Simulation summary

According to DFT-HSE06, HfZrH4 in P4/mmm has a calculated bandgap energy of 0.0 eV.
At the DFT-HSE06 level, tetragonal ScGa2AlN4 in P-4m2 (-3% biaxial strain parallel to (110)) shows a calculated bandgap energy of 3.6 eV.
According to evGW0@r2SCAN, rhombohedral Mg2Zn3S4Te in R3m (+1.5% biaxial strain parallel to (0001)) has a calculated bandgap energy of 1.9 eV.
According to PBE0, ScAlN2 in P3m1 (at 5 GPa) has a calculated bandgap energy of 5.2 eV.